Formula & Symmetry & Functional & Density [g/cm^3] & Energy relative to the most stable decomposition products [meV atom⁻¹] & E_coh per atom [eV/atom] \\
\hline
chalcopyrite MgSnSb2 & - & r2SCAN+rVV10 & 4.68 & 22 & 2.91 \\
sodium silver oxide (Na3AgO2) & Ibam & DFT-r2SCAN & 4.00 & -32 & 3.13 \\